crystal	space group	theory	remark	ΔH_mix relative to Al2CO (P-4m2) and Ga2CO (P-4m2) [meV atom⁻¹]
AlGa3C2O2	Fmm2	RPA@r²SCAN	-	-7.065
Al3GaC2O2	Fmm2, No. 42	MS2	doubtful: it includes the strain energy of another functional's geometry	-14.31